Computed values

Crystal & Symmetry & Theory & Remark & Result \\
\hline
Pb$_6$Se$_5$ & C2/m & DFT (LDA) & doubtful: it includes the strain energy of another functional's geometry & ΔH$_f$ -0.35 eV/atom \\
InGaF6 & R-3 & DFT-PBEsol & - & bulk elastic modulus 25 GPa \\